First-principles data

| Formula | System | Functional | Remark | Result |
|---|---|---|---|---|
| otherwise hydrogen-terminated Si(001) 2x1 surface | reaction SiH3Cl(g) → SiH2Cl* + H* (dissociative adsorption) at the two atoms of one dimer (bare Ge and bare Ge), surface cell area 2.36 nm² | r2SCAN+rVV10 | this method missed its lab check on barriers | activation energy from the adsorbed state 0.34 eV; transition state energy with respect to the isolated reactants -0.03 eV; activation energy of the reverse reaction 1.84 eV; overall energy barrier (largest rise from any state to a later one) 0.34 eV |
| clean Co(0001) | reaction C6H17N2Si* + H2O → SiMe2(NMe2)2 + OH* at a full inhibitor layer of bis(dimethylamino)dimethylsilane (bound by SiMe2(NMe2)2 → SiC6H17N2* + ½ H2; 0.7 per nm²), 1.47 nm² surface unit cell | optB88-vdW//r2SCAN+rVV10 | r2SCAN+rVV10 missed its lab check on layers' densities and losses | activation barrier from the adsorbed state 1.03 eV; TS energy relative to separated reactants 0.61 eV; ΔE, separated reactants → adsorbed products -0.94 eV; net reaction energy with reactants and products at infinite separation 0.29 eV; energy of desorption of the volatile product 1.23 eV |